DFT results

Sr-site-substituted SrTiO₃ in the perovskite structure (4 Ca per 8 f.u.), one quasi-random cell, (001) film at -1% biaxial strain, space group Pm, pseudocubic axes a ≤ b; DFT (LDA) (remark: not checked against measurements; the perovskite cell's tilts and polarity may come from its cation order; for one orientation of the dopants); average bond angle at anions shared by neighboring octahedra 159.8 degrees; maximum lattice angle deviation from 90° 0.1 degrees
perovskite LaYO3, stress-free, space group Pnma, pseudocubic axes a ≤ b ≤ c; DFT-PBEsol (remark: not checked against measurements); average bond angle at anions shared by neighboring octahedra 138.9 degrees; maximum lattice angle deviation from 90° 1.9 degrees
perovskite-structured BaCeO₃, stress-free, space group Pnma, pseudocubic axes a ≤ b ≤ c; DFT-PBEsol (remark: not checked against measurements); average bond angle at anions shared by neighboring octahedra 154.6 degrees